First-principles data

SevenNet-0 (machine-learned potential) predicts that Sr2PdZn (R3m) has a formation energy from the elements of -0.50 eV/atom.
PET-OMat-S (machine-learned potential) predicts that orthorhombic VNi3RuSi3 (I212121, no. 24) has a formation energy from the elements of -0.39 eV/atom.
GGA-PBEsol predicts that orthorhombic V5Si (Cmmm, no. 65) has a formation energy from the elements of -0.28 eV/atom.
MS2 gives CaZnSbH (R3m) (remark: doubtful: it includes the strain energy of another functional's geometry) a formation energy from the elements of -0.53 eV/atom.
optPBE-vdW predicts that tetragonal CsCo2P2 (I4/mmm, no. 139) (remark: doubtful: it includes the strain energy of another functional's geometry) has a formation energy from the elements of -0.59 eV/atom.
BLYP gives orthorhombic ordered Ba0.5Sr0.5MgIn3 (C222, no. 21) a formation energy from the elements of -0.39 eV/atom.
HSE gives Mg6Ga5Al (Immm) (remark: doubtful: it includes the strain energy of another functional's geometry) a formation energy from the elements of -0.10 eV/atom.
BEEF-vdW predicts that trigonal BeZn2SeTe2 (P3m1, no. 156) (remark: doubtful: it includes the strain energy of another functional's geometry) has a formation energy from the elements of -0.49 eV/atom.